Relaxed structures from a DFT study of Sc on Ga's site at the perfect basal screw dislocation in GaN (P63mc)

They can include metastable forms and reference structures, such as a clean host or a free molecule. Learned potentials proposed many of the starting structures, and made any amorphous part.

The defect in the dipole's cell (Ga287N288Sc), relaxed in r2SCAN:
576
Lattice="16.6421 -15.5336 1.5917 16.5744 15.5336 -1.592 0 0 12.7345" pbc="T T T"
N 23.268 7.444 -0.681
Ga 10.364 8.087 -0.628
N 12.205 7.451 -0.476
Ga 21.431 8.092 -0.514
N 21.436 10.045 -0.492
Ga 12.214 10.661 -0.485
N 21.427 4.874 -0.409
Ga 12.219 5.501 -0.419
N 17.738 7.457 -0.407
Ga 15.898 8.09 -0.399
N 15.902 10.04 -0.399
Ga 17.74 10.68 -0.394
Ga 21.399 2.923 -0.26
N 15.904 4.864 -0.317
Ga 17.74 5.508 -0.327
N 17.738 12.63 -0.317
Ga 15.899 13.265 -0.291
N 12.204 2.263 -0.187
Ga 15.891 2.915 -0.152
N 17.723 2.274 -0.146
N 15.921 -0.319 0.127
Ga 17.747 0.326 0.094
N 21.403 -0.329 0.158
Ga 12.24 0.318 0.177
Ga 23.213 0.321 0.222
N 3.862 2.275 0.213
Ga 29.74 2.906 0.222
N 17.763 -2.906 0.309
Ga 15.925 -2.269 0.291
N 12.245 -2.918 0.388
Ga 21.445 -2.278 0.389
N 10.43 -0.324 0.377
N 25.994 2.219 0.422
Ga 10.413 -2.268 0.534
Ga 23.3 -4.865 0.632
N 23.276 -2.92 0.582
Ga 7.61 2.904 0.562
N 7.613 4.854 0.61
Ga 26.046 5.492 0.646
N 10.403 -5.499 0.658
N 27.009 -5.492 0.94
Ga 6.701 -4.847 0.942
N 9.43 7.445 0.948
Ga 24.2 8.088 0.889
N 6.691 -2.892 0.968
Ga 27.027 -2.29 1.042
Ga 24.205 2.898 1.028
N 24.216 4.85 0.987
Ga 9.443 5.492 0.962
N 20.501 7.461 1.092
Ga 13.136 8.084 1.124
N 13.142 10.03 1.112
Ga 20.505 10.68 1.116
N 28.86 -2.931 1.212
Ga 4.855 -2.27 1.179
N 27.051 -0.374 1.175
N 9.393 2.248 1.241
N 13.146 4.86 1.196
Ga 20.5 5.513 1.184
N 14.976 7.451 1.193
Ga 18.661 8.095 1.178
N 18.665 10.045 1.189
Ga 14.978 10.674 1.195
Ga 6.646 0.351 1.321
N 18.663 4.871 1.27
Ga 14.982 5.502 1.262
N 14.98 12.623 1.285
Ga 18.661 13.268 1.283
N 4.841 -0.319 1.396
Ga 28.839 0.304 1.427
N 20.47 2.274 1.376
Ga 13.135 2.913 1.395
Ga 18.644 2.921 1.425
N 32.543 -0.319 1.468
Ga 1.153 0.328 1.489
N 14.968 2.271 1.456
N 15.001 -13.264 1.741
N 18.666 -0.318 1.713
Ga 14.997 0.322 1.704
Ga 20.484 0.335 1.708
Ga 18.681 -12.612 1.76
N 13.174 -0.323 1.785
N 28.803 2.257 1.808
Ga 4.796 2.927 1.843
N 18.698 -10.662 1.917
Ga 15.013 -10.033 1.931
N 15.006 -2.91 1.901
Ga 18.683 -2.269 1.893
N 24.152 -0.343 1.897
N 13.178 -10.679 2.005
Ga 20.534 -10.022 2
N 15.007 -8.082 1.997
Ga 18.693 -7.44 2.007
N 18.693 -5.49 1.993
Ga 15.007 -4.859 1.992
N 20.521 -2.906 1.989
Ga 13.169 -2.272 1.953
Ga 9.446 0.32 1.96
N 6.592 2.244 2.026
Ga 26.987 2.931 2
N 20.532 -8.074 2.091
Ga 13.167 -7.448 2.067
N 13.17 -5.499 2.077
Ga 20.533 -4.858 2.059
N 9.462 -8.09 2.245
N 9.463 -2.905 2.167
Ga 24.201 -2.27 2.18
N 26.994 4.866 2.2
Ga 6.663 5.491 2.19
Ga 24.236 -7.446 2.295
N 24.24 -5.489 2.255
Ga 9.472 -4.856 2.263
N 7.634 -5.491 2.512
Ga 26.074 -4.839 2.517
Ga 7.641 -2.255 2.549
N 23.268 7.448 2.502
N 26.054 -2.872 2.613
N 10.388 4.852 2.594
Ga 23.271 5.494 2.589
Ga 10.365 8.088 2.552
N 12.205 7.451 2.708
Ga 21.431 8.094 2.669
N 21.436 10.046 2.692
Ga 12.215 10.665 2.697
N 3.924 -2.901 2.77
Ga 29.785 -2.273 2.829
N 7.689 -0.311 2.76
N 23.209 2.26 2.758
Ga 10.377 2.908 2.831
N 21.428 4.879 2.775
Ga 12.219 5.501 2.764
N 17.739 7.458 2.776
Ga 15.899 8.09 2.785
N 15.902 10.04 2.784
Ga 17.741 10.68 2.79
Sc 25.967 0.309 2.872
Ga 21.4 2.932 2.928
N 15.905 4.864 2.867
Ga 17.741 5.508 2.857
N 17.739 12.63 2.867
Ga 15.9 13.266 2.893
N 29.792 -0.324 3.004
Ga 3.905 0.34 3.036
N 12.204 2.263 2.996
N 17.724 2.275 3.04
Ga 15.892 2.915 3.033
N 2.082 -0.316 3.055
Ga 31.615 0.322 3.076
N 17.759 -13.259 3.33
Ga 15.927 -12.619 3.345
N 15.923 -0.318 3.314
Ga 17.75 0.328 3.284
N 21.4 -0.323 3.359
Ga 12.239 0.318 3.361
Ga 23.176 0.36 3.367
N 3.862 2.275 3.395
Ga 29.746 2.913 3.404
N 15.938 -10.669 3.509
Ga 17.774 -10.026 3.514
N 17.764 -2.904 3.496
Ga 15.926 -2.268 3.476
N 21.464 -10.656 3.593
Ga 12.255 -10.029 3.619
N 17.77 -8.076 3.593
Ga 15.93 -7.443 3.587
N 15.931 -5.493 3.586
Ga 17.77 -4.855 3.576
N 12.245 -2.918 3.572
Ga 21.446 -2.276 3.582
N 10.43 -0.324 3.561
N 26.02 2.325 3.631
N 12.24 -8.08 3.668
Ga 21.464 -7.443 3.696
N 21.465 -5.49 3.669
Ga 12.243 -4.865 3.675
Ga 10.412 -2.268 3.717
Ga 7.61 2.905 3.745
Ga 10.398 -7.449 3.822
N 10.403 -5.498 3.842
Ga 23.303 -4.849 3.825
N 23.284 -2.893 3.786
N 7.613 4.855 3.792
Ga 26.049 5.494 3.837
N 23.302 -8.088 3.865
N 27.013 -5.491 4.117
Ga 6.701 -4.846 4.126
Ga 9.443 5.493 4.145
N 9.431 7.446 4.13
Ga 24.201 8.089 4.074
N 6.691 -2.892 4.151
Ga 24.222 2.922 4.238
N 24.213 4.871 4.175
Ga 27.047 -2.264 4.267
N 20.502 7.462 4.276
Ga 13.136 8.086 4.308
N 13.141 10.033 4.296
Ga 20.505 10.681 4.3
N 28.869 -2.925 4.395
Ga 4.855 -2.27 4.362
N 9.392 2.249 4.425
N 13.147 4.86 4.379
Ga 14.982 5.502 4.446
Ga 20.502 5.514 4.37
N 14.976 7.452 4.376
Ga 18.662 8.095 4.361
N 18.665 10.045 4.373
Ga 14.979 10.674 4.378
N 27.124 -0.337 4.499
Ga 6.646 0.351 4.504
N 18.665 4.873 4.454
N 14.983 12.622 4.47
Ga 18.661 13.268 4.467
N 4.84 -0.319 4.579
Ga 28.896 0.324 4.64
N 14.968 2.271 4.639
N 20.473 2.278 4.561
Ga 13.135 2.913 4.578
Ga 18.646 2.923 4.61
N 32.544 -0.317 4.651
Ga 1.154 0.329 4.672
N 15.004 -13.263 4.923
Ga 18.682 -12.612 4.943
N 18.677 -0.315 4.902
Ga 14.997 0.322 4.888
Ga 20.496 0.343 4.914
N 13.174 -0.323 4.968
N 28.825 2.273 4.996
Ga 4.795 2.927 5.027
N 18.698 -10.661 5.1
Ga 15.016 -10.03 5.114
N 15.006 -2.909 5.085
Ga 13.168 -2.272 5.136
Ga 18.686 -2.266 5.08
N 24.347 -0.296 5.1
Ga 9.445 0.32 5.144
N 13.18 -10.671 5.187
Ga 20.535 -10.021 5.183
N 15.008 -8.08 5.18
Ga 18.694 -7.439 5.19
N 18.695 -5.489 5.177
Ga 15.008 -4.858 5.176
Ga 20.535 -4.855 5.245
N 20.523 -2.902 5.178
N 6.591 2.244 5.209
Ga 27.002 2.946 5.185
N 20.534 -8.072 5.274
Ga 13.169 -7.443 5.252
N 13.171 -5.496 5.261
N 9.464 -8.085 5.429
N 24.242 -5.491 5.437
Ga 9.472 -4.855 5.447
N 9.463 -2.905 5.351
Ga 24.258 -2.251 5.374
N 27.002 4.882 5.397
Ga 6.663 5.49 5.373
Ga 24.235 -7.447 5.478
N 7.633 -5.49 5.696
Ga 26.08 -4.855 5.698
Ga 7.641 -2.255 5.733
N 23.268 7.452 5.689
Ga 10.366 8.083 5.737
N 26.071 -2.907 5.796
N 10.388 4.852 5.777
Ga 23.271 5.499 5.777
N 7.688 -0.311 5.944
N 23.212 2.251 5.931
Ga 12.219 5.5 5.948
N 12.207 7.45 5.892
Ga 21.431 8.095 5.854
N 21.436 10.047 5.876
Ga 12.212 10.668 5.881
N 3.924 -2.901 5.954
Ga 29.79 -2.27 6.017
Ga 26.107 0.335 6.036
Ga 10.377 2.908 6.014
N 21.431 4.878 5.96
Ga 17.741 5.508 6.041
N 17.739 7.458 5.96
Ga 15.899 8.091 5.968
N 15.902 10.04 5.969
Ga 17.741 10.68 5.974
Ga 21.409 2.927 6.113
N 15.905 4.865 6.051
N 17.739 12.63 6.051
Ga 15.902 13.265 6.079
N 2.082 -0.315 6.239
N 29.82 -0.324 6.211
Ga 3.905 0.34 6.22
N 12.203 2.263 6.179
N 17.724 2.275 6.222
Ga 15.892 2.916 6.216
Ga 31.632 0.325 6.271
N 17.761 -13.258 6.513
Ga 15.93 -12.617 6.528
N 15.925 -0.318 6.497
N 21.466 -0.316 6.533
Ga 12.238 0.318 6.545
Ga 17.752 0.329 6.469
Ga 23.281 0.351 6.565
N 3.863 2.275 6.579
Ga 29.756 2.917 6.591
N 15.939 -10.667 6.692
Ga 17.775 -10.025 6.698
N 17.765 -2.903 6.68
Ga 15.926 -2.268 6.66
N 10.429 -0.324 6.744
N 21.464 -10.657 6.776
Ga 12.26 -10.023 6.806
N 17.771 -8.075 6.776
Ga 15.931 -7.442 6.771
N 15.932 -5.492 6.769
Ga 17.77 -4.854 6.76
N 12.244 -2.918 6.755
Ga 21.466 -2.269 6.762
N 26.012 2.253 6.761
N 12.243 -8.075 6.852
Ga 21.466 -7.441 6.879
N 21.471 -5.487 6.852
Ga 12.243 -4.864 6.859
Ga 10.412 -2.268 6.901
Ga 7.609 2.903 6.928
N 23.302 -8.089 7.048
Ga 10.399 -7.448 7.007
N 10.403 -5.496 7.026
Ga 23.31 -4.843 7.005
N 23.304 -2.884 6.961
N 7.613 4.853 6.975
Ga 26.052 5.501 7.022
N 27.014 -5.499 7.302
Ga 6.701 -4.846 7.31
N 6.691 -2.891 7.335
Ga 9.443 5.49 7.329
N 9.43 7.443 7.314
Ga 24.201 8.091 7.259
Ga 27.027 -2.266 7.431
Ga 24.221 2.903 7.41
N 24.221 4.855 7.357
Ga 4.855 -2.27 7.546
N 20.501 7.462 7.46
Ga 13.135 8.086 7.491
Ga 18.662 8.095 7.545
N 13.139 10.034 7.478
Ga 20.505 10.681 7.484
N 28.858 -2.919 7.577
N 27.057 -0.325 7.619
N 9.393 2.248 7.608
N 13.147 4.859 7.563
N 18.665 4.871 7.638
Ga 14.981 5.503 7.629
Ga 20.501 5.513 7.553
N 14.975 7.452 7.56
N 18.665 10.045 7.557
Ga 14.977 10.674 7.562
Ga 6.646 0.351 7.688
N 20.473 2.274 7.739
N 14.978 12.623 7.653
Ga 18.662 13.267 7.651
N 4.84 -0.319 7.763
N 32.551 -0.319 7.844
Ga 28.866 0.318 7.806
N 14.967 2.27 7.822
Ga 13.134 2.912 7.761
Ga 18.648 2.921 7.791
Ga 1.158 0.329 7.86
N 15.014 -13.261 8.11
Ga 18.682 -12.612 8.127
N 18.692 -0.315 8.078
Ga 14.996 0.322 8.071
Ga 20.521 0.337 8.082
N 13.173 -0.323 8.152
N 28.819 2.264 8.171
Ga 4.795 2.926 8.21
N 18.698 -10.661 8.284
Ga 15.019 -10.029 8.3
N 15.005 -2.91 8.267
Ga 13.168 -2.272 8.32
Ga 18.692 -2.266 8.26
N 24.304 -0.31 8.34
Ga 9.445 0.32 8.327
N 13.185 -10.67 8.373
Ga 20.535 -10.021 8.366
N 15.01 -8.079 8.364
Ga 13.169 -7.445 8.438
Ga 18.695 -7.439 8.374
N 13.171 -5.497 8.446
N 18.697 -5.489 8.359
Ga 15.008 -4.859 8.36
Ga 20.538 -4.855 8.426
N 20.53 -2.902 8.353
N 6.591 2.244 8.393
Ga 26.991 2.908 8.352
N 20.534 -8.073 8.456
N 9.463 -2.905 8.535
N 9.463 -8.083 8.616
N 24.242 -5.493 8.619
Ga 9.472 -4.855 8.631
Ga 24.25 -2.255 8.57
N 26.996 4.852 8.571
Ga 6.663 5.488 8.557
Ga 24.235 -7.448 8.66
N 7.633 -5.488 8.881
Ga 26.08 -4.858 8.88
Ga 7.641 -2.255 8.917
N 23.268 7.445 8.871
Ga 10.366 8.081 8.92
N 26.07 -2.908 8.973
N 10.388 4.851 8.961
Ga 23.271 5.491 8.957
Ga 21.432 8.093 9.038
N 3.924 -2.901 9.138
N 7.688 -0.311 9.128
N 23.201 2.245 9.113
N 21.429 4.876 9.142
Ga 12.219 5.499 9.131
N 12.207 7.449 9.074
N 17.738 7.457 9.143
N 21.436 10.045 9.059
Ga 12.211 10.666 9.065
Ga 29.782 -2.273 9.199
Ga 26.055 0.316 9.197
Ga 10.377 2.908 9.198
N 15.904 4.864 9.234
Ga 17.74 5.508 9.223
Ga 15.898 8.09 9.152
N 15.901 10.04 9.152
Ga 17.74 10.68 9.157
N 17.737 12.63 9.234
Ga 21.402 2.925 9.294
Ga 15.899 13.265 9.261
N 2.084 -0.316 9.426
N 29.794 -0.326 9.381
Ga 3.906 0.34 9.405
N 12.203 2.263 9.363
N 17.723 2.274 9.403
Ga 15.891 2.915 9.398
Ga 31.616 0.321 9.45
Ga 17.753 0.327 9.643
N 17.763 -13.259 9.699
Ga 15.932 -12.618 9.716
N 15.925 -0.318 9.677
N 21.445 -0.322 9.724
Ga 12.239 0.318 9.728
Ga 15.927 -2.268 9.842
Ga 23.252 0.346 9.781
N 3.863 2.275 9.764
Ga 29.745 2.909 9.774
N 15.94 -10.668 9.879
Ga 17.775 -10.026 9.882
Ga 17.77 -4.855 9.941
N 12.244 -2.918 9.939
N 17.765 -2.905 9.858
Ga 21.459 -2.274 9.946
N 10.429 -0.324 9.928
N 25.998 2.243 9.939
N 21.463 -10.658 9.959
Ga 12.254 -10.034 9.988
N 12.239 -8.084 10.036
N 17.771 -8.076 9.959
Ga 15.931 -7.443 9.956
N 15.932 -5.493 9.953
N 21.467 -5.493 10.034
Ga 12.243 -4.865 10.043
Ga 21.464 -7.445 10.062
N 23.294 -2.898 10.146
Ga 10.412 -2.268 10.085
Ga 7.61 2.904 10.112
N 23.301 -8.093 10.23
Ga 10.399 -7.449 10.192
N 10.404 -5.498 10.211
Ga 23.306 -4.852 10.188
N 7.613 4.854 10.16
Ga 26.05 5.484 10.201
Ga 24.202 8.085 10.441
N 27.013 -5.502 10.485
Ga 6.701 -4.846 10.494
N 6.691 -2.892 10.519
N 24.217 4.85 10.54
Ga 9.444 5.491 10.513
N 9.431 7.443 10.499
Ga 27.021 -2.275 10.609
Ga 24.21 2.899 10.587
N 20.501 7.461 10.643
Ga 4.856 -2.27 10.73
N 13.146 4.86 10.747
Ga 20.5 5.512 10.735
N 14.976 7.452 10.743
Ga 13.135 8.084 10.674
Ga 18.661 8.095 10.728
N 13.139 10.031 10.661
N 18.665 10.045 10.74
Ga 14.976 10.673 10.745
Ga 20.505 10.68 10.667
N 28.854 -2.922 10.761
N 27.04 -0.332 10.768
N 9.393 2.249 10.792
N 18.663 4.871 10.821
Ga 14.982 5.502 10.813
N 14.977 12.622 10.836
Ga 18.661 13.267 10.834
N 4.841 -0.319 10.948
Ga 6.647 0.351 10.872
N 20.465 2.273 10.922
Ga 13.135 2.912 10.945
N 32.543 -0.319 11.022
Ga 1.153 0.328 11.042
Ga 28.849 0.31 10.985
N 14.968 2.27 11.005
Ga 18.643 2.921 10.974
N 15.005 -13.264 11.292
Ga 18.682 -12.612 11.312
N 13.174 -0.323 11.334
N 18.671 -0.319 11.259
Ga 14.997 0.321 11.252
Ga 20.493 0.335 11.262
Ga 18.685 -2.269 11.442
N 28.808 2.256 11.356
Ga 4.796 2.926 11.395
N 18.698 -10.662 11.468
Ga 15.015 -10.032 11.483
Ga 20.535 -10.023 11.55
N 15.008 -8.082 11.548
N 18.693 -5.492 11.542
Ga 15.007 -4.86 11.543
N 15.006 -2.911 11.45
N 20.52 -2.91 11.533
Ga 13.169 -2.272 11.503
N 24.288 -0.322 11.526
Ga 9.446 0.32 11.511
Ga 26.978 2.889 11.541
N 13.18 -10.677 11.557
N 20.533 -8.075 11.64
Ga 13.167 -7.45 11.621
Ga 18.693 -7.441 11.558
N 13.17 -5.501 11.63
Ga 20.533 -4.86 11.608
N 6.592 2.244 11.578
N 9.463 -2.905 11.719
Ga 6.664 5.489 11.742
N 9.464 -8.095 11.798
Ga 24.235 -7.455 11.843
N 24.24 -5.503 11.801
Ga 9.472 -4.855 11.814
Ga 24.24 -2.267 11.75
N 26.989 4.837 11.756
N 7.634 -5.493 12.063
Ga 26.075 -4.865 12.061
N 26.06 -2.919 12.15
Ga 7.641 -2.255 12.101
N 10.388 4.851 12.146
Ga 23.269 5.49 12.14
N 3.924 -2.901 12.321
N 7.689 -0.311 12.312
N 23.194 2.234 12.295
Ga 29.781 -2.275 12.383
Ga 26.045 0.283 12.369
Ga 10.378 2.908 12.382
N 2.082 -0.316 12.607
N 29.792 -0.327 12.558
Ga 3.905 0.34 12.588
Ga 31.612 0.32 12.63
N 17.759 -13.259 12.882
Ga 15.927 -12.62 12.898
N 15.938 -10.67 13.061
N 21.464 -10.657 13.144
Ga 17.774 -10.027 13.066
N 17.77 -8.077 13.143
Ga 15.93 -7.444 13.139
N 15.931 -5.494 13.136
Ga 17.769 -4.856 13.125
Ga 12.248 -10.041 13.172
N 12.237 -8.089 13.22
Ga 21.462 -7.448 13.246
N 21.46 -5.498 13.218
Ga 12.243 -4.865 13.226
N 23.301 -8.09 13.417
Ga 10.398 -7.451 13.373
